Calculated properties

According to RPBE, grain boundary diffusion of Ru along the Σ5 (210)[001] symmetric tilt grain boundary in fcc Cu (remark: the same calculation in r2SCAN missed its lab check) has an energy of the substitutional Ru above the most stable state of Ru there of 0.00 eV, an energy of the pair of substitutional Ru and a vacancy on Cu sites above the most stable state of Ru there of 0.34 eV and an energy of the Ru interstitial or interstitialcy above the most stable state of Ru there of 0.18 eV.